Calculations on the (110) surface of NiCuSe2S2 [P2/m] (8.7 Å film) with GGA-PBE (remark: doubtful: it includes the strain energy of another functional's geometry) yield a surface energy σ of 0.09 J m⁻².